First-principles data

Crystal & Space group & Functional & Remark & Result \\
\hline
NaAsSe2 & R-3m, #166 & PBEsol & - & shear modulus (VRH average) 27.52 GPa; E_VRH 68.57 GPa; C11 95.98 GPa; C12 23.77 GPa; C13 26.03 GPa \\
ThTl2F6 & P-62m & PBEsol & - & shear modulus (VRH average) 11.07 GPa; E_VRH 30.99 GPa; C11 62.71 GPa; C12 52.16 GPa; C13 30.58 GPa; C33 115.9 GPa \\
P4SeS & P-1, #2 & PET-MAD-S 1.6+D3(BJ) (machine-learned potential) & - & shear modulus (VRH average) 26.91 GPa; E_VRH 61.75 GPa; highest Γ-point phonon frequency of the simulation cell 445.5 cm-1; energy relative to the composition-weighted average of P2Se and P2S in their P21/m forms -1.097 meV per atom; Poisson's ratio (Hill) 0.147 \\
Zr3ZnN4 & I4/mmm, #139 & MACE-MPA-0 (machine-learned potential) & - & shear modulus (VRH average) 107.6 GPa; E_VRH 275.1 GPa; C11 372.6 GPa; C12 144.5 GPa; C13 133.8 GPa; C33 306.4 GPa \\
ScCu2CrN & P4/mmm, #123 & r²SCAN & doubtful & shear modulus (VRH average) 39.85 GPa; E_VRH 107.9 GPa; highest Γ-point phonon frequency of the simulation cell 609.9 cm-1; Poisson's ratio (Hill) 0.354; polycrystalline P-wave velocity 5.406 km s⁻¹; transverse elastic wave velocity in the polycrystal 2.571 km s⁻¹ \\
Au3Co & R-3m, #166 & PET-OMat-S (machine-learned potential) & - & shear modulus (VRH average) 17.51 GPa; E_VRH 50.34 GPa; C11 171.1 GPa; C12 130.2 GPa; C13 110.2 GPa; C33 163.3 GPa \\
Al2PtMo & P4/mmm, #123 & LDA & doubtful: differences from other cells or methods may come from unequal k-meshes, smearings or other settings & shear modulus (VRH average) 70.07 GPa; E_VRH 188.7 GPa; C11 294.8 GPa; C12 143.3 GPa; C13 189.9 GPa; C33 215.0 GPa \\
CaCdHgF6 & Imm2 & PBEsol & - & shear modulus (VRH average) 28.84 GPa; E_VRH 78.78 GPa; Poisson's ratio (Hill) 0.366; polycrystalline P-wave velocity 4.624 km s⁻¹; transverse elastic wave velocity in the polycrystal 2.126 km s⁻¹ \\